r²SCAN predicts that La8Ir3RhAu3 [R-3m] has an a of 8.457 Å and a length of lattice vector c of 21.50 Å.